Calculated properties

magnesium aluminum oxide spinel, Gd-on-Mg substitution by DFT-HSE06 => shortest Gd–O separation, defect charge +1 2.09 angstrom, distance of the Gd atom from the lattice site, charge +1 0.01 angstrom
quartz-type germania, Gd-on-Ge substitution by DFT-r2SCAN => shortest Gd–O separation, defect charge +3 2.00 angstrom, distance of the Gd atom from the lattice site, charge +3 2.15 angstrom, shortest Gd–O separation, defect charge +2 2.09 angstrom, distance of the Gd atom from the lattice site, charge +2 1.30 angstrom, shortest Gd–O separation, defect charge 0 2.10 angstrom, distance of the Gd atom from the lattice site, charge 0 0.50 angstrom
Aurivillius-phase SrBi2Ta2O9 in Cmc21, Gd on Ta's site by DFT-HSE06 => shortest Gd–O separation, defect charge 0 2.17 angstrom, distance of the Gd atom from the lattice site, charge 0 0.32 angstrom, shortest Gd–O separation, defect charge -2 2.16 angstrom, distance of the Gd atom from the lattice site, charge -2 0.16 angstrom
ferroelectric lithium tantalate in R3c, Gd-on-Ta substitution by DFT-HSE06 => shortest Gd–O separation, defect charge -2 2.17 angstrom, distance of the Gd atom from the lattice site, charge -2 0.06 angstrom